At the r²SCAN+rVV10 level, Hf0.5Zr0.5O2 (polar orthorhombic, No. 29) doped with Y and W on 6.25% and 3.12% of the cation sites respectively (stress-free, one quasi-random Zr15Hf14Y2WO64 cell, lowest unconstrained path found for polarization reversal in 32 formula units) (remark: the saddle is unconfirmed) shows a volume per cation site (at the transition state) of 33.89 Å³ and a theoretical band gap (at the transition state) of 3.42 eV.
According to r²SCAN+rVV10, polar orthorhombic Hf0.5Zr0.5O2 (space group 29) with cation-site Sc at 12.5% and compensating O vacancies on 3.12% of the O sublattice ((111) film at 0% biaxial strain, one quasi-random Hf14Zr14Sc4O62 cell, uniform polarization reversal through the tetragonal structure) has a volume per cation site (at the transition state) of 33.35 Å³ and a theoretical band gap (at the transition state) of 4.30 eV.
According to r²SCAN+rVV10, polar orthorhombic HfO2 (space group 29) with cation-site Ca at 6.25% and compensating O vacancies on 3.12% of the O sublattice ((111) film at 0% biaxial strain, one quasi-random Hf30Ca2O62 cell, uniform polarization reversal with oxygen crossing the cation planes, through Pbcm) has a volume per cation site (at the transition state) of 33.10 Å³ and a theoretical band gap (at the transition state) of 3.85 eV.
At the r²SCAN+rVV10 level, rock salt-type GaN:Dy (4.17% of cations) (stress-free, one quasi-random Ga46Dy2N48 cell) shows a volume per cation site of 19.16 Å³.
At the r²SCAN+rVV10 level, the polar Pca2₁ phase of ZrO2 with 12.5 cat.% Ce ((001) film at 0% biaxial strain, one quasi-random Zr28Ce4O64 cell, lowest unconstrained path found for polarization reversal in 32 formula units) shows a volume per cation site (at the transition state) of 34.88 Å³ and a theoretical band gap (at the transition state) of 2.47 eV.
According to r²SCAN+rVV10, wz-Al0.67Sc0.33N alloyed with As at an anion fraction of 8.33% (stress-free, one quasi-random Al32Sc16N44As4 cell) has a volume per cation site of 24.48 Å³, a c/a ratio of 1.543 and a mean internal parameter u of 0.3933.
According to r²SCAN+rVV10, wurtzite GaN with Ca on 25% of the cation sites and Nb on 12.5% of the cation sites (stress-free, one quasi-random Ga30Ca12Nb6N48 cell, uniform polarization reversal through the layered hexagonal structure) has a volume per cation site (at the transition state) of 25.10 Å³, a c/a ratio (at the transition state) of 1.307 and a theoretical band gap (at the transition state) of 1.32 eV.
At the r²SCAN+rVV10 level, wz-ZnO with Ga and compensating vacancies on 12.5% and 6.25% of the cation lattice sites, respectively (stress-free, one quasi-random Zn39Ga6O48 cell) shows a volume per cation site of 23.26 Å³, a c/a ratio of 1.598 and a mean internal parameter u of 0.3882.
At the r²SCAN+rVV10 level, the polar Pca2₁ phase of HfO2 with 12.5 cat.% Ti ((111) film at 0% biaxial strain, one quasi-random Hf28Ti4O64 cell, uniform polarization reversal through the tetragonal structure) (remark: the tetragonal structure is distorted) shows a volume per cation site (at the transition state) of 33.17 Å³ and a theoretical band gap (at the transition state) of 3.46 eV.